Calculated properties

Ca₂Y₄NiGaGe₄ (P2₁/m, #11)
functional: DFT (r2SCAN)
magnetic moment: 0.08 μB per atom

Zr₄SnB₂N₂ (P6₃mc, #186)
functional: DFT (r2SCAN)
density: 7.17 g/cc
energy relative to competing phases: 23 meV atom⁻¹
crystal binding energy relative to isolated atoms: 6.65 eV atom⁻¹
electronic DOS g(E_F): 0.22 per eV per atom

La₆Ce₃N₁₀ (C2/m, #12)
functional: DFT (r2SCAN)
formation energy from the elements: -1.51 eV atom⁻¹

AcN₂ (P3₁21, #152)
functional: DFT (r2SCAN)
volume per atom: 16.1 Å³ per atom

U4Zr5C9 (C2/m)
functional: DFT (r2SCAN)
formation energy from the elements: -0.67 eV atom⁻¹

La3NbO7 (Pnma)
functional: hybrid DFT (HSE06)
calculated minimum direct energy gap: 4.48 eV
calculated band gap with SOC: 4.47 eV
experiment: La3NbO7 (phase not stated): band gap 3.9 eV (powder)

ZnGe₂I₆ (Fdd2, #43)
functional: r2SCAN+rVV10
volume per atom: 36.3 Å³ per atom

RbLuO₂ (R3̄m, #166)
functional: an estimate of Ce³⁺'s light (r2SCAN+U ΔSCF and a learned potential's force constants, scaled to measurement)
estimated Ce³⁺ 5d→4f emission energy: 1.74 eV

VRe₄C₃ (P6̄m2, #187)
functional: DFT (r2SCAN)
density: 15.79 g/cc
energy relative to competing phases: 65 meV atom⁻¹
crystal binding energy relative to isolated atoms: 7.36 eV atom⁻¹
electronic DOS g(E_F): 0.36 per eV per atom

Mg₇Ge₉O₂₄ (R3, #146)
functional: DFT (r2SCAN)
calculated electronic band gap: 2.65 eV

Ni₆CuZnN₂ (100) surface (Pm3̄m, #221), non-spin-polarized
functional: DFT-PBEsol
γ_surf: 1.68 J/m^2

Co₁₂PdCu₂ (C2/m, #12)
functional: DFT (r2SCAN)
bulk modulus B_0: 203 GPa

Y₂AlSi₂ (Immm, #71)
functional: DFT (r2SCAN)
G-modulus: 63 GPa
modulus of elasticity: 154 GPa

Ca4Ti3O10 (P21/c)
functional: hybrid DFT (HSE06)
calculated minimum direct energy gap: 4.07 eV
density: 3.90 g/cc
energy relative to competing phases: 18 meV atom⁻¹

Sr2Y3O3N2 (I4/mmm)
functional: r2SCAN+rVV10
magnetic moment: 0.00 μB per atom

Mg3Pt17Ga4 (Pmmm)
functional: DFT (r2SCAN)
volume per atom: 15.0 Å³ per atom